First-principles data

| compound | method | remark | log10 of the backward rate constant in s⁻¹ (300 °C, per site at unit coverages) |
|---|---|---|---|
| the reaction Ir(cyclo[CH2CHCHCHCHCH])(MeCp)* → Ir(MeCp)* + cyclo[CH2CHCHCHCHCH]* on Ir(100) | harmonic transition-state theory on r2SCAN+rVV10//rev-vdW-DF2 | the same calculation in rev-vdW-DF2 missed its lab check on barriers; the barrier may be too low, as DFT didn't follow the whole path | 0.2 |